CoAl3 [#221] by DFT-LDA -> lowest zone-centre optic mode frequency (negative when imaginary) 154.4 cm^-1
half-Heusler TiCoSb [F-43m] by GGA-PBEsol -> lowest zone-centre optic mode frequency (negative when imaginary) 238.3 cm^-1, ε∞ (isotropic average) 19.84, direction-averaged n(0) 4.454, birefringence Δn (ne − no) 0.000
Ba2TiNbO6 [P4/mmm] by GGA-PBEsol -> lowest zone-centre optic mode frequency (negative when imaginary) 103.8 cm^-1
TaBaSe2 [#187] by PET-OMAD-S (machine-learned potential) -> lowest zone-centre optic mode frequency (negative when imaginary) -33.80 cm^-1
ordered Si0.5Ge0.5 [#51], -3% biaxial strain in the (010) plane by GFN1-xTB (tight binding) -> lowest zone-centre optic mode frequency (negative when imaginary) 76.18 cm^-1
Pb2SnTiO6 [R3m] by GGA-PBE -> lowest zone-centre optic mode frequency (negative when imaginary) -90.67 cm^-1, ε∞ (isotropic average) 6.638, direction-averaged n(0) 2.576, birefringence Δn (ne − no) -0.041
InWO3 [Pm-3m], +1.5% uniaxial strain along [001], other dimensions held by GGA-PBEsol -> lowest zone-centre optic mode frequency (negative when imaginary) 93.74 cm^-1
ScYN2 [#123], on the lattice of ScInN2 by GGA-PBE (remark: doubtful) -> lowest zone-centre optic mode frequency (negative when imaginary) -145.7 cm^-1
NiSi [Pmmn], +2.4% uniaxial strain along [010] by DFT-LDA -> lowest zone-centre optic mode frequency (negative when imaginary) 188.5 cm^-1
ordered AlP0.5As0.5 [#160] by DFT-LDA -> lowest zone-centre optic mode frequency (negative when imaginary) 86.31 cm^-1
ordered CdS0.6Se0.4 [#160], +2% biaxial strain in the (0001) plane, other dimensions held by Stillinger-Weber (force field) -> lowest zone-centre optic mode frequency (negative when imaginary) 45.47 cm^-1
4H-zinc(II) sulfide, -0.75% biaxial strain in the (0001) plane by PBE+D3(BJ) -> lowest zone-centre optic mode frequency (negative when imaginary) 57.38 cm^-1
Ga4P3N [#38] by MACE-MPA-0 (machine-learned potential) -> lowest zone-centre optic mode frequency (negative when imaginary) 83.41 cm^-1
magnesium germanium nitride [#156], -0.75% biaxial strain in the (0001) plane by MACE-MPA-0+D3(BJ) (machine-learned potential) -> lowest zone-centre optic mode frequency (negative when imaginary) 139.3 cm^-1
ordered Sn0.25Ge0.75 [#186], +0.5% biaxial strain in the (0001) plane by GGA-PBEsol -> lowest zone-centre optic mode frequency (negative when imaginary) 37.80 cm^-1
MgZnHf2O6 [#146] by SevenNet-l3i5 (machine-learned potential) -> lowest zone-centre optic mode frequency (negative when imaginary) 90.95 cm^-1
titanium aluminide [#187], at 4 GPa by GGA-PBEsol -> lowest zone-centre optic mode frequency (negative when imaginary) 189.0 cm^-1
CuAu-ordered GaP0.5As0.5 [#115], -3% biaxial strain in the (001) plane, other dimensions held by GFN1-xTB (tight binding) -> lowest zone-centre optic mode frequency (negative when imaginary) 65.63 cm^-1
niobium disulphide, sheet by PET-MAD-S 1.6 (machine-learned potential) -> lowest zone-centre optic mode frequency (negative when imaginary) 165.2 cm^-1
β-nickel monoaluminide, +1.6% biaxial strain in the (110) plane by r²SCAN -> lowest zone-centre optic mode frequency (negative when imaginary) 280.2 cm^-1
ordered Ge0.5Si0.5O2 [#65], +4.5% shear strain between [001] and [010] by GGA-PBE -> lowest zone-centre optic mode frequency (negative when imaginary) 183.6 cm^-1, ε∞ (isotropic average) 3.949, direction-averaged n(0) 1.987
LiCuI2 [#31] by PET-OMAD-S (machine-learned potential) -> lowest zone-centre optic mode frequency (negative when imaginary) 30.05 cm^-1
MnFe2PtNi8 [#25] by PET-OMat-S (machine-learned potential) -> lowest zone-centre optic mode frequency (negative when imaginary) 94.03 cm^-1
tantalum digermanide [#139], +3% uniaxial strain along [100], other dimensions held by rev-vdW-DF2 -> lowest zone-centre optic mode frequency (negative when imaginary) 139.1 cm^-1
ordered Na2S0.5Se0.5 [#123] by GGA-PBEsol -> lowest zone-centre optic mode frequency (negative when imaginary) 116.3 cm^-1
ordered CdS0.75Se0.25 [#6] by GGA-PBEsol -> lowest zone-centre optic mode frequency (negative when imaginary) 37.94 cm^-1
Pd4Ni3 [R-3m] by MACE-MPA-0 (machine-learned potential) -> lowest zone-centre optic mode frequency (negative when imaginary) 47.53 cm^-1
NbO2 [R-3m] by PBE+D3(BJ) -> lowest zone-centre optic mode frequency (negative when imaginary) 197.2 cm^-1
SrAgSF [#129], -1.2% uniaxial strain along [001] by GGA-PBEsol -> lowest zone-centre optic mode frequency (negative when imaginary) 40.71 cm^-1
rhenium trioxide [#182], +1.5% biaxial strain in the (0001) plane by GGA-PBEsol -> lowest zone-centre optic mode frequency (negative when imaginary) 202.8 cm^-1
AlB2-type HfB2 [P6/mmm], +1.5% uniaxial strain along [0001] by PET-OMat-S (machine-learned potential) -> lowest zone-centre optic mode frequency (negative when imaginary) 426.6 cm^-1
tausonite (strontium titanium oxide) by SevenNet-0 (machine-learned potential) -> lowest zone-centre optic mode frequency (negative when imaginary) -105.6 cm^-1